Computed values

With HSE06, we obtain for substitutional In on the Ga site neighboring substitutional Mn on the Ga site (In(Ga)–Mn(Ga)) in alpha-GaN (charge +1, spin 3/2, about C1 symmetry, nucleus: Ga with 4 N at 1.93 to 1.99 Å, 3.21 Å from the atom with the most spin) (remark: the isotropic part lacks core polarization) an isotropic ⁶⁹Ga hyperfine coupling a of 23.8 MHz and an axial ⁶⁹Ga hyperfine coupling b (A∥ = a + 2b) of 1.91 MHz.